Computed values

| Crystal | Case | Functional | Remark | Result |
|---|---|---|---|---|
| a-InGaZnO$_{4}$ cooled at a rate of 270 × 10¹² K/s | O atom (neighbours Zn at 1.84 Å (which has 3 O), Zn at 1.94 Å (5 O), In at 2.03 Å (6 O)), quenched, defect-free, sample ID 3, 1 eV broadening applied, energy calibrant: measured ZnO peak | r²SCAN with a full core hole | such values missed their lab check; a learned potential made the glass | onset of the O K-edge absorption (where the cross-section reaches 0.25 Mb) 531.47 eV; centroid of the O K-edge absorption (over 528 to 548 eV) 538.62 eV; peak energy of the O K-edge absorption (1st of 3 peaks) 533.7 eV; peak energy of the O K-edge absorption (2nd of 3 peaks) 537.6 eV; peak energy of the O K-edge absorption (3rd of 3 peaks) 541.0 eV |
| amorphous InGaZnO_x (In/Ga/Zn molar ratio 1/3/6) | Zn atom (bonded to 5 O; 3.91 Å from the defect) at an O vacancy holding one H (charge -1; as H on metal; the missing O was bonded to 2 Ga and 2 Zn; nearest metals Ga at 1.3 Å, Zn at 1.8 Å, Zn at 2.0 Å, Zn at 3.1 Å and Ga at 3.6 Å) | r²SCAN | not checked against measurements; a learned potential made the glass; metals trap two of the electrons, and in HSE06 such forms are almost never as stable as charge +1; includes a lasting rearrangement of the glass; without the cell's charged background, about 0.2 eV higher per unit of positive charge; with the core hole its sign may differ | initial-state Zn 1s binding-energy shift (relative to its element's mean in the defect-free film) -0.13 eV; initial-state Zn 1s binding-energy shift (relative to the same atom without the defect) -0.08 eV |
| gas-phase reaction Cr(CO)5(NCMe) → Cr(CO)5 + MeCN | NCMe: acetonitrile | PBE0-D3(BJ) | - | Cr-N distance to the leaving ligand in the reactant 2.026 Å; total Wiberg-Mayer bond order to the leaving ligand 0.36; relaxed force constant of the bond that breaks 138 N/m; Bader charge on the leaving ligand in the reactant -0.02 e; electronic dissociation energy to unrelaxed fragments 137 kJ/mol |
| bare m-HfO$_{2}$($\bar{1}$11) surface | In atom (bonded to 3 C, and to O of the surface) of intact adsorbed InMe3, surface coverage 0.76 nm⁻² | r²SCAN on r²SCAN+rVV10 geometries | - | Bader charge of In (ground state) 1.36 e; Bader charge of In (with the core hole, counting its charge) 1.73 e; adsorbate's gain of Bader electrons with the core hole (which overstates the charge transfer) 0.18 |
| Si0.5Ge0.5(100)-(2×1), with one H on each dimer atom | reaction Si-H* + SiH3Me → Si-SiH2Me* + H2 (SiH3Me = methylsilane), 1.22 nm² cell | ωB97M-V//r²SCAN+rVV10 | not checked against measurements; one random arrangement of the alloy; other bonds change too | reaction energy (from the separated reactants to the adsorbed products) -0.20 eV; reaction energy (from the separated reactants to the separated products) -0.14 eV; desorption energy of the gaseous product 0.06 eV |
| elementary step CO* -> C* + O* on the Rh(111) surface | - | harmonic transition-state theory on RPBE//rev-vdW-DF2 | - | log10 of the forward rate constant in s⁻¹ (200 °C) -19.5; log10 of the forward rate constant in s⁻¹ (300 °C) -13.9; log10 of the forward rate constant in s⁻¹ (400 °C) -10.0; log10 of the backward rate constant in s⁻¹ (300 °C, per site at unit coverages) -2.4; log10 of the reaction probability per collision from the gas (300 °C) -16.6 |
| O-deficient site (V_O) with added F close to the a-HfO$_{2}$/a-InGa$_{3}$Zn$_{2}$O$_{8}$ interface | 2.5 Å deep in a-InGa$_{3}$Zn$_{2}$O$_{8}$, measured from interface 1 | HISS | one site in one model; shallow levels aren't counted | stable charge across the gap of amorphous InGa3Zn2O8 1 e |
| antipolar Pbca ZrO$_{2}$ (100) slab in vacuum (6 cation layers) | clean (2×1) slab, indexed to a 10.1 Å × 5.3 Å × 5.1 Å cell | one-shot HSE06 on r²SCAN+rVV10 orbitals and geometries | not checked against measurements; the k-mesh can miss a band edge | ionisation energy (mean of both faces) 8.66 eV; electron affinity (mean of both faces) 3.45 eV; theoretical band gap (counting any surface states) 5.2 eV |
| gas-phase reaction ZnCl(OiPr) → ZnCl(OH) + propene | - | transition-state theory on ωB97M(2)//PBE0-D3(BJ) | not checked against measurements | log10 of the high-pressure rate constant in s⁻¹ (200 °C) -13.6; log10 of the high-pressure rate constant in s⁻¹ (300 °C) -8.7; log10 of the high-pressure rate constant in s⁻¹ (400 °C) -5.3 |
| beta-Si$_{3}$N$_{4}$ (0001) surface, 6.0 NH$_{2}$/nm² + 6.0 NH/nm² | reaction N-H* + Zr(NEtMe)4 → N-Zr(NEtMe)3* + HNEtMe (first ligand exchange), 1.50 nm² surface cell | rev-vdW-DF2//r²SCAN+rVV10 | r2SCAN+rVV10 missed its lab check on barriers | activation barrier (from the adsorbed state) 0.76 eV; transition-state energy (relative to the separated reactants) 0.08 eV; reverse barrier (from the adsorbed products) 0.33 eV |
| SiOCH model surface of methylated a-SiO$_{2}$ (2.8 Si-CH$_{3}$/nm², 1.4 OH/nm²) | inhibitor layer of (dimethylamino)trimethylsilane (bound by SiMe3(NMe2) + H* → SiC3H9* + C2H7N), 1.45 nm² supercell | ωB97M-V//r²SCAN+rVV10 | r2SCAN+rVV10 missed its lab check on layers' densities and losses; another form might fill its gaps; one patch of a glass that a learned potential made; the slab may have a lower form | reaction energy per added molecule (from 0 to 0.7 per nm²) -1.03 eV; reaction energy per added molecule (from 0.7 to 1.4 per nm²) 0.15 eV |
| reaction of [Co(H$_{2}$O)$_{6}$]²⁺ with C$_{3}$H$_{4}$N$_{2}$ in water to give [Co(C$_{3}$H$_{4}$N$_{2}$)(H$_{2}$O)$_{5}$]²⁺ and H$_{2}$O | ligand, in any protonation state: imidazole | ωB97M-V/SMD//B3LYP-D4 with no outer waters | this method missed its lab check; the method's mean absolute error on like measurements is 8.1 log units | log10 of the binding constant at 25 °C 3.7; standard Gibbs energy of reaction at 25 °C -21.0 kJ/mol |
| gas-phase dissociative electron attachment e⁻ + GeHMe2Cl → GeHMe2⁻ + Cl | - | ωB97M-V//ωB97X-D3(BJ) | not checked against measurements | thermochemical threshold energy at 0 K 3.11 eV |
| diamond (C) | chlorine at a substitutional site (ClC), charge 0, spin 3/2, about C2v symmetry, nucleus: C with 3 C at 1.48 to 1.49 Å and 1 Cl at 2.05 Å, with the most spin, mean of 2 alike | PBEsol on HSE06 geometries | the ground state is unsure | isotropic ¹³C hyperfine coupling a 38.5 MHz; axial ¹³C hyperfine coupling b (A∥ = a + 2b) 21.3 MHz; net spin on the atom (in its Voronoi cell) 0.514 electrons |
| Ir(111) surface with a 1/4 ML (2×2) oxygen overlayer in fcc hollow sites | surface Ir atom (bonded to 9 Ir, and to N of the adsorbate; 1.1 Å below the adsorbate-free surface's top heavy atom) beside intact adsorbed NMe3, surface coverage 0.98 nm⁻² | r²SCAN on r²SCAN+rVV10 geometries | - | Bader charge of Ir (ground state) 0.11 e; Bader charge of Ir (with the core hole, counting its charge) -0.06 e |
| Mg1 O1 | phosphorus on the oxygen site (PO), charge +1, spin 1, about D3d symmetry, nucleus: O with 6 Mg at 2.10 to 2.16 Å, 2.96 Å from the atom with the most spin, mean of 6 alike | r²SCAN on HSE06 geometries | - | quadrupole coupling eQVzz/h of ¹⁷O 0.96 MHz; net spin on the atom (in its Voronoi cell) 0.081 electrons |